| formula | system | functional | remark | result |
|---|---|---|---|---|
| bare GaN (10-10) substrate | surface Ga atom (bonded to 3 N, and to Cl of the adsorbate; 0.1 Å below the adsorbate-free surface's top heavy atom; Ga-N 1.84 to 1.95 Å, Ga-adsorbate Cl 2.34 Å; one of 2 alike) beside intact adsorbed TaCl5, coverage 1.01 × 10¹⁴ cm⁻² | r2SCAN ΔSCF on r2SCAN+rVV10 geometries | its lab check passed, but had no case like this; partly dissociated, with a bond stretched by over 18% | Ga 2p3/2 relative binding energy (substrate line set to zero) 0.27 eV; initial-state contribution to the substrate-referenced gallium 2p3/2 binding-energy shift 0.19 eV; final-state (screening) contribution to the Ga 2p3/2 binding energy shift from the substrate line 0.08 eV |
| bare In0.5Ga0.5As(110) | surface Ga atom (bonded to 3 As, and to As of the adsorbate; 0.6 Å below the adsorbate-free surface's top heavy atom) beside intact adsorbed AsH3, coverage 0.69 per nm² | PBEsol ΔSCF on r2SCAN+rVV10 geometries | its lab check passed, but had no case like this; the alloy is an ordered stand-in | Ga 2p3/2 relative binding energy (substrate line set to zero) 0.12 eV |
| amorphous Al2O3 with a surface fluorine density of 7.2 nm⁻² | Ga atom (bonded to 3 C, and to O of the surface) of intact adsorbed GaEt3, coverage 0.90 × 10¹⁴ cm⁻² | PBEsol ΔSCF on r2SCAN+rVV10 geometries | not checked against measurements; one small patch, and a learned potential made the glass; the surface is metastable, as it has a lower form; a bond of the surface opens | ΔBE Ga 2p3/2 vs. isolated GaEt3 molecule (Ga bonded to 3 C) 1.01 eV |
| pristine β-Ga2O3(010) | surface Ga atom (bonded to 3 O, and to Cl of the adsorbate; 0.2 Å below the adsorbate-free surface's top heavy atom) beside intact adsorbed HfCl4, coverage 0.73 × 10¹⁴ cm⁻² | r2SCAN ΔSCF on r2SCAN+rVV10 geometries | its lab check passed, but had no case like this; the surface is metastable, as it has a lower form; at best metastable, as a reacted form is lower; a bond of the surface opens | Ga 2p3/2 relative binding energy (substrate line set to zero) 0.25 eV; initial-state contribution to the substrate-referenced gallium 2p3/2 binding-energy shift 0.38 eV; final-state (screening) contribution to the Ga 2p3/2 binding energy shift from the substrate line -0.13 eV |
| (0001) face of wurtzite-structure ZnO after hydroxylation, carrying 5.6 OH bridges per nm² | Ga atom (in CH3Ga; bonded to C, and to 3 O of the surface) of the adsorbed product of the step O-H* + O-GaMe2* → (O)2GaMe* + CH4 (earlier: GaMe3 binds at O-H and loses Me as CH4), coverage 0.92 × 10¹⁴ cm⁻² | PBEsol ΔSCF on r2SCAN+rVV10 geometries | not checked against measurements; the slab has an unscreened polarization field; the product may have lower forms | ΔEB(Ga 2p3/2) with Ga bonded to 3 C in gas-phase GaMe3 as zero -3.22 eV |
| bare AlN (10-10) substrate | Ga atom (in C4H10Ga; bonded to 2 C, and to 2 N and Al of the surface) of reacted GaEt3 (split into C4H10Ga (on Al and N) and C2H5 (on Al)), coverage 1.08 × 10¹⁴ cm⁻² | r2SCAN ΔSCF on r2SCAN+rVV10 geometries | not checked against measurements; other products may be lower | ΔBE Ga 2p3/2 vs. isolated GaEt3 molecule (Ga bonded to 3 C) -0.67 eV; initial-state part of the Ga 2p3/2 shift (relative to Ga bonded to 3 C in gaseous GaEt3) 0.65 eV; final-state (screening) part of the Ga 2p3/2 shift (relative to Ga bonded to 3 C in gaseous GaEt3) -1.32 eV |
| amorphous InGaZnO4 with 6.9 OH per nm² | surface Ga atom (bonded to 3 O, and to O of the adsorbate; 1.5 Å below the adsorbate-free surface's top heavy atom) beside the adsorbed product of the step O-Ta(NtBu)(NEt2)2* + H2O → O-Ta(NtBu)(NEt2)(OH)* + HNEt2 (earlier: Ta(NtBu)(NEt2)3 binds at O-H and loses NEt2 as HNEt2), coverage 0.86 per nm² | HSE06 ΔSCF on r2SCAN+rVV10 geometries | its lab check passed, but had no case like this; one small patch, and a learned potential made the glass; the surface is metastable, as it has a lower form; the product may have lower forms | Ga 2p3/2 relative binding energy (substrate line set to zero) 0.56 eV |
| bare GaAs (110) substrate | surface Ga atom (bonded to 3 As, and to Cl of the adsorbate; 0.2 Å below the adsorbate-free surface's top heavy atom) beside reacted Cl2 (split into Cl (on As) and Cl (on Ga)), coverage 0.74 × 10¹⁴ cm⁻² | PBEsol ΔSCF on r2SCAN+rVV10 geometries | its lab check passed, but had no case like this; other products may be lower | Ga 2p3/2 relative binding energy (substrate line set to zero) 0.14 eV |
| TiN(111), with a full layer of NH in the places of the next N | Ga atom (in C2H6Ga; bonded to 2 C, and to 2 N of the surface) of the adsorbed product of the step N-H* + GaMe3 → N-GaMe2* + CH4, coverage 1.08 per nm² | PBEsol ΔSCF on r2SCAN+rVV10 geometries | not checked against measurements; an idealized termination; the product may have lower forms; the hole is probably overscreened in this small cell | work-function-corrected Ga 2p3/2 core-level shift relative to Ga bonded to 3 C in gaseous GaMe3 (adsorbate-free surface Φ added) -3.61 eV |
| clean m-ZrO2(-111) | Ga atom (bonded to 3 C, and to O of the surface) of intact adsorbed GaMe3, coverage 0.75 × 10¹⁴ cm⁻² | r2SCAN ΔSCF on r2SCAN+rVV10 geometries | not checked against measurements | ΔEB(Ga 2p3/2) with Ga bonded to 3 C in gas-phase GaMe3 as zero -1.61 eV; initial-state part of the Ga 2p3/2 shift relative to Ga bonded to 3 C in gaseous GaMe3 -0.22 eV; ΔEFS, final-state Ga 2p3/2 shift relative to Ga with 3 C neighbors in free Ga(CH3)3 -1.39 eV |